{"formula": "ordered TaW0.5Mo1.5", "sg": "P4/mmm", "xc": "LAK", "density of states within about 0.2 eV of the Fermi level [states/eV per atom]": 0.462}
{"formula": "LaCo2PbSi", "sg": "I4mm", "xc": "PBEsol+DMFT", "largest lasting moment of a d shell in the paramagnet [μB]": 0.246, "largest instantaneous moment of a d shell [μB]": 1.424, "mass enhancement of the quasiparticles": 1.345}
{"formula": "InGa2AlAs4", "sg": "P-42m", "xc": "r²SCAN", "volume [Å³ per atom]": 24.1}
{"formula": "HfP2O6F2", "sg": "P-3m1", "xc": "rVV10", "electron effective mass [electron masses]": 0.91}